intermetallic Ti2Mo4CoAl [R-3m, no. 166] by r2SCAN meta-GGA -> mean energy for a set of vacant lattice sites 2.36 eV
double perovskite Sr2CoNbO6 [Fm-3m, no. 225] by r2SCAN meta-GGA -> formation energy -2.77 eV per atom
sodium lanthanum selenide NaLaSe2 [C2/m, no. 12] by r2SCAN+rVV10 -> bulk modulus K 42 GPa
uranium zirconium carbide U4Zr5C9 [P-3m1, no. 164] by r2SCAN meta-GGA -> crystal density 9.86 g/cm^3, formation energy ΔE_cp relative to the most competing phases 11 meV per atom, E_coh 7.28 eV per atom, density of states at the Fermi energy 0.49 per eV per atom
LiSr3CdAsS3 [R3m, no. 160] by an optimally tuned hybrid (PBE-based) -> optimally tuned α_SR 28.7 %, spread Ω of the Wannier function used in the optimal tuning 3.46 Å²
gadolinium lutetium molybdenum oxide GdLu7Mo12O48 [P1, no. 1] by r2SCAN meta-GGA -> bulk modulus K 51 GPa
titanium aluminum lead carbide Ti4AlPbC2 [P63/mmc, no. 194] by r2SCAN meta-GGA -> formation energy -0.71 eV per atom
BeIn15As15Se [Cm] by HSEsol -> computed band-gap energy 0.00 eV
cadmium beryllium sulfide CdBeS2 [Pna21, no. 33] by r2SCAN meta-GGA -> cell volume per atom 19.1 Å^3/atom
gallium aluminum fluoride GaAlF6 [R-3, no. 148] by r2SCAN meta-GGA -> crystal density 3.94 g/cm^3, formation energy ΔE_cp relative to the most competing phases 4 meV per atom, E_coh 4.84 eV per atom
sodium calcium vanadium oxide Na5Ca4V4O17 [I-4, no. 82], (110) surface plane, on: anion by r2SCAN+U -> H adsorption energy at an anion site -1.56 eV
gallium telluride GaTe [R3m, no. 160], H interstitial (H_i) by the study of a defect (r2SCAN+rVV10, against HSE06's band edges) -> defect formation energy for a midgap Fermi level, minimized over the allowed atomic chemical potentials 1.43 eV
M-YNbO4 by HSE06 hybrid DFT -> magnetic moment 0.00 Bohr magnetons per atom
CsB2C4N [C2/c, no. 15] by r2SCAN+rVV10 -> cell volume per atom 14.6 Å^3/atom
intermetallic LuY4Co4Al3 [Cmcm, no. 63] by r2SCAN meta-GGA -> bulk modulus K 79 GPa
intermetallic ScMn6Sn7(0001) surface [R3m, no. 160] by r2SCAN meta-GGA -> surface formation energy 0.37 J/m²